Simulation summary

Within r2SCAN+rVV10, RbTaO₃ (ilmenite type) (R-3 symmetry, under stress-free conditions) (remark: not checked against measurements; the ilmenite-type cell's phonons weren't tested) is found to have an avg. bond distance for Rb of 2.883 Å, an effective coordination number (ECoN) of Rb of 7, an avg. bond distance for Ta of 1.990 Å and an effective coordination number (ECoN) of Ta of 5.9.